Computed values

When GaSb is calculated with r²SCAN, the bulk modulus K is 52 GPa. In experiments on it, the bulk modulus is 56.3 GPa (zincblende).

When Ba$_{4}$As$_{3}$ (I$\bar{4}$3d) (-3% strain applied along the [001] axis) is calculated with PBE+D4, the DOS within ~0.4 eV of E$_{F}$ is 0.650 states/eV per atom, the E$_{strain}$ is 5.968 meV atom⁻¹ and the uniaxial tensile stress (negative in compression) is -1.841 GPa.

We ran Tersoff (force field) on GeSi$_{3}$ (Cm) (-2% equibiaxial strain in (001)) and found that its mean atomic volume is 20.0 A^3/atom.

When Ge2Si (Imm2) (at 8 GPa) is calculated with GGA-PBE (remark: doubtful), the electron effective mass m* is 0.26 mₑ.

When InGa7Se4S4 (Cm) is calculated with PBE+D3(BJ), the shortest bond length from Se to its first coordination sphere is 2.442 angstrom and the longest Se bond length in the first coordination shell is 2.608 angstrom.

When NbTaO$_{5}$ (Pmc2$_{1}$) (-2.25% equibiaxial strain in (001)) is calculated with GGA-PBEsol (remark: doubtful), the hole eff. mass (directional harmonic avg.) is 4.387 mₑ.

We ran GGA-PBE on a sheet of MoNbS$_{3}$Se (uniaxial Δa/a$_{0}$ = +1.5% at fixed transverse dimensions, with a the shortest lattice vector) and found that its DOS within ~0.2 eV of E$_{F}$ is 0.451 states/eV per atom, its E$_{strain}$ is 2.406 meV atom⁻¹ and its in-plane uniaxial stress (+ tensile, − compressive) is 1.585 N/m.

We ran HSE06@PBE on SnGeSi$_{2}$O$_{8}$ (C2) (+2.4% equibiaxial strain in (100)) and found that its calculated minimum direct band gap is 5.145 eV.

We ran WC on TaWC$_{2}$ (P4/mmm) and found that its DOS within ~0.2 eV of E$_{F}$ is 0.409 states/eV per atom and its mean carrier speed at the Fermi energy is 8.136 10⁵ m/s.

We ran HSE on rhombohedral TiBaO$_{3}$ (biaxially strained by +1.6% in the (0001) plane, cell otherwise fixed) and found that its calculated minimum direct band gap is 4.696 eV. Experiment gives unstrained TiBaO3 (P4mm) a smallest direct gap of 3.05 eV (298 K, optical absorption).

We ran PW91 on In$_{2}$SrS$_{4}$ (Cccm) (shear strain of +1.5% between the [010] and [100] directions) and found that its hole eff. mass (directional harmonic avg.) is 0.961 mₑ.

We ran GGA-PBEsol on CoFe$_{7}$ (Im$\bar{3}$m) and found that its cell length a is 5.587 angstrom, its crystal density is 8.565 g/cm^3 and its mean nearest-neighbour distance is 2.419 angstrom.